Compound; Symmetry; Case; Functional; Mean nearest-neighbor separation [Å]; Shortest N–neighbor distance in the first coordination shell [Å]; Longest N–neighbour distance in the first coordination sphere [Å]
trigonal C1 Mo1 N1 Zr1; #156; sheared by +2.25% between the [11-20] and [1-100] axes; GGA-PBE; 2.228; 2.233; 2.324